Computed values

Si₃GeC₂O₄ (C2, monoclinic), 2D slab, 2 layers thick | PBE+D3(BJ) | energy of cleavage 0.40 J/m²
Bi3SbTe6 (Pm), sheet, 1 layer | PET-MAD-S 1.6+D3(BJ) (machine-learned potential) | energy of cleavage 0.34 J/m²
carbon (R-3m, rhombohedral), 2D slab, 2 layers thick | optB88-vdW | energy of cleavage 0.49 J/m²
Nb₄FeSe₈ (C2/m, monoclinic), 2D slab, 1L | PBE+D3(BJ) | energy of cleavage 0.61 J/m²
alpha-SnO (P4/nmm), sheet, 1 layer | rev-vdW-DF2 | energy of cleavage 0.41 J/m²
3R-tungsten disulfide, 2D slab, 3 layers thick | PBE+D3(BJ) | energy of cleavage 0.59 J/m²
ordered Sn₀.₅Ge₀.₅Se (Pmc2₁, orthorhombic), 2D slab, 5 layers thick | rVV10 (remark: doubtful) | energy of cleavage 0.58 J/m²
TlI (Cmcm), sheet, 4 layers | rev-vdW-DF2 | energy of cleavage 0.33 J/m²